DFT results

Ta2C (space group P-3m1), vacancy-mediated migration of Rh, on Ta's site, paired with a vacancy of Ta / RPBE on r2SCAN geometries (remark: not checked against measurements) / solute-vacancy binding energy (positive if they attract): 0.62 eV
single Y atom adsorbed on Rh(100) / DFT-PBEsol (remark: the same calculation in r2SCAN+rVV10 missed its lab check on barriers) / hopping diffusion barrier in the easiest direction: 0.522 eV
gas-phase protolysis Rh(CH2CHCHCH2)Cp + PH3 → Rh(CH2CHCHCH2)(PH2) + CpH / ωB97X-D3(BJ) / Rh-P distance (new bond in the first product): 2.22 Å / Rh-P Mayer bond order (new bond in the first product): 1.13 / Hirshfeld charge on the Rh in the first product: 0.23 e / H-C distance (new bond in the second product): 1.11 Å / H-C Mayer bond order (new bond in the second product): 0.92
intermediate II of the aqueous-phase acid hydrolysis of Si–N in SiF3–NHCH3 (SiCN cluster) with H3O⁺, 3 further explicit waters, etchant at 1 mol/L, associative path; at this point: adduct / ωB97M-V/SMD//B3LYP-D4 / Si-N Wiberg bond order (bond to the leaving group): 0.46 / intrinsic atomic orbital charge on the central Si: 2.02 e / intrinsic atomic orbital charge on the leaving N: -0.63 e / Si-O Wiberg bond order (new bond): 0.69
SiH2Cl2 adsorbed on Si-terminated IrSi(011) (axes b < a < c) precovered with 5.1 F per nm², 1.57 nm² cell / RPBE//rev-vdW-DF2 (remark: the same calculation in rev-vdW-DF2 missed its lab check on clean surfaces; it may split as it lands) / adsorption energy (negative if bound): 0.23 eV
amorphous In-Ga-Zn-O (In:Ga:Zn = 3:1:2), O atom (of a hydroxyl; neighbours Ga at 1.83 Å (which has 4 O), In at 2.19 Å (6 O); H at 0.973 Å; 0.97 Å from the defect) at interstitial H (charge -1; as a hydroxyl; nearest metals Ga at 2.3 Å, In at 2.6 Å, In at 2.8 Å, In at 2.8 Å and Ga at 3.0 Å) / HSE06 ΔSCF on r2SCAN geometries (remark: a learned potential made the glass; it may ionize in a larger cell; metals trap two of the electrons, and in HSE06 such forms are almost never as stable as charge +1; without the cell's charged background, about 0.2 eV higher per unit of positive charge) / core-level O 1s binding-energy shift (relative to its element's mean in the defect-free film): 1.53 eV
bixbyite In2O3 (space group Ia-3), vanadium (V, which isn't a vacancy) on In's site, charge 0, spin 1, on the In site with 6 O at a mean 2.19 Å, about C2 symmetry, nucleus: In with 6 O at 2.18 to 2.22 Å, 3.8 Å from the atom with the most spin, mean of 2 alike / r2SCAN on HSE06 geometries (remark: the isotropic part lacks core polarization) / isotropic ¹¹⁵In hyperfine coupling a: 14.2 MHz / axial ¹¹⁵In hyperfine coupling b (A∥ = a + 2b): 0.49 MHz
amorphous indium zinc oxide (In:Zn = 1:5 in atomic ratio) with interstitial hydrogen, mean over sites / HSE06 (relaxed in HSE06) + transition-state theory with r2SCAN prefactors (remark: a learned potential made the glass; not checked against measurements; only 8 of 24 sites gave a value; a larger cell would probably lower r2SCAN's barrier at most sites) / log10 of the lowest-barrier hop's rate per second (charge -1, from H on metal to a hydroxyl, at 100 °C): -0.4
OH adsorbed on the (100) facet of NiAl with Al as the terminating layer / r2SCAN+rVV10//rev-vdW-DF2 (remark: the same calculation in rev-vdW-DF2 missed its lab check) / formation energy (against H2O(g) and H2(g)): -2.04 eV
PbTiO3(001) thin-film capacitor (polar tetragonal P4mm phase) with VN(001) electrodes at zero bias (short circuit), 16 cation planes thick, ending in TiO2 below and PbO above, rock-salt VN strained to fit the film, abrupt single-domain model, polarized toward the top interface, planes counted from the interface that the polarization points away from / r2SCAN+rVV10 (remark: not checked against measurements; the electrode is strained by up to 5.3%) / out-of-plane polar cation-anion offset in cation plane 7: 0.34 Å / out-of-plane polar cation-anion offset in cation plane 8: 0.47 Å / out-of-plane polar cation-anion offset in cation plane 9: 0.34 Å / out-of-plane polar cation-anion offset in cation plane 10: 0.46 Å / out-of-plane polar cation-anion offset in cation plane 11: 0.33 Å / out-of-plane polar cation-anion offset in cation plane 12: 0.45 Å
amorphous In-Ga-Zn-O (In:Ga:Zn = 5:1:3), Zn atom (neighbours O at 1.87, 1.87 and 1.98 Å; nearest metal In at 3.12 Å; 2.34 Å from the defect) at an O vacancy (charge +2; the missing O was bonded to 1 In and 3 Zn; nearest metals Zn at 2.2 Å, In at 2.2 Å, Zn at 2.3 Å, Zn at 2.3 Å and In at 2.8 Å) / DFT (r2SCAN) (remark: not checked against measurements; a learned potential made the glass; without the cell's charged background, about 0.2 eV higher per unit of positive charge; with the core hole its sign may differ) / initial-state Zn 1s binding-energy shift (relative to its element's mean in the defect-free film): 0.71 eV / initial-state Zn 1s binding-energy shift (relative to the same atom without the defect): 0.82 eV
amorphous In-Ga-Zn-O (In:Ga:Zn = 2:3:1), O atom (bonded to 2 In and 1 Ga at 1.83 to 2.21 Å), defect-free, quenched sample 3 / LAK on r2SCAN geometries (remark: such values missed their lab check; a learned potential made the glass) / quadrupole coupling C_Q of ¹⁷O: -3.80 MHz